1. Fe3Co4Ge in P4/mmm: PBEsol+DMFT largest long-lived d-shell local moment in the paramagnetic state 2.493 μ_B, max. instantaneous d moment 2.726 μ_B
2. Mn2Co4AlGe in P4/mmm, tetragonal: PBEsol volume 11 Å³/atom
3. Sb2Al5P4As3 in R3m, rhombohedral: PET-MAD-S 1.6 (machine-learned potential) volume 24 Å³/atom
4. monoclinic tetrathiafulvalene (C6H4S4), at 8 gigapascals: r²SCAN+D3(BJ) largest C–ligand distance in the first coordination shell 1.342 angstrom, ΔV/V -22.50 %
5. K5PtAgO2 in P4/mmm, tetragonal: revTPSS density of states within about 0.2 eV of the Fermi energy 0.966 states/eV per atom
6. Al in R-3m, rhombohedral: PET-OMAD-S (machine-learned potential) bulk modulus K 78 GPa [expt.: Al (Fm-3m): bulk modulus = 75 GPa (pure, soft)]
7. InScB2N4 in I-42m: LDA (remark: doubtful) hole eff. mass (directional harmonic avg.) 1.667 m_0
8. VSn4Se10 in P-3m1, trigonal: rVV10 volume 26 Å³/atom
9. W2SSe3 in C2/m: r²SCAN-L calculated bandgap 1.0 eV
10. ordered SrCuCrTe0.5S2.5 in Pm, monoclinic: PET-OMat-S (machine-learned potential) ΔH_f -0.9 eV atom⁻¹
11. HfRhCoGa in F-43m, cubic, strained +2.4% in shear between [110] and [001]: PBEsol+DMFT largest long-lived d-shell local moment in the paramagnetic state 0.573 μ_B, max. instantaneous d moment 1.484 μ_B, m*/m_band 1.767
12. C3H9In in P4_2/n, tetragonal, at 1.5 gigapascals: mTASK (remark: doubtful) hole eff. mass (directional harmonic avg.) 1.714 m_0
13. Ta2NbC3 in Cmcm, orthorhombic: PET-OMat-S (machine-learned potential) volume 11 Å³/atom
14. C22H15I2O6P in P1, triclinic: MGGAC (remark: doubtful) hole eff. mass (directional harmonic avg.) 2.075 m_0
15. CoMn3 in P4/nmm, tetragonal: PBEsol (remark: doubtful) elastic stiffness constant C13 173.3 GPa, elastic stiffness constant C33 359.0 GPa, elastic stiffness constant C44 196.1 GPa, maximum spin magnetic moment on a single atom 0.687 μ_B, isotropic Poisson ratio (VRH) 0.247, longitudinal acoustic velocity (polycrystalline average) 6.964 km/s
16. Nb2Cu3Ti in P6_3/mmc, hexagonal: MACE-MPA-0 (machine-learned potential) ΔH_f 0.0 eV atom⁻¹